{"formula": "InGaZnO4 quenched into the amorphous state at 270 K ps⁻¹", "case": "O atom (neighbours Ga at 1.85 Å (which has 4 O), In at 2.11 Å (5 O), In at 2.13 Å (5 O); 2.42 Å from the defect) at an O vacancy (charge +2; the missing O was bonded to 1 In, 1 Ga and 2 Zn; nearest metals Ga at 2.2 Å, In at 2.4 Å, Zn at 2.7 Å, Zn at 2.9 Å and Ga at 3.3 Å)", "xc": "r2SCAN ΔSCF", "remark": "not checked against measurements; a learned potential made the glass; without the cell's charged background, about 0.2 eV higher per unit of positive charge", "O 1s XPS binding energy shift vs. the mean over O atoms in the defect-free film [eV]": 0.72}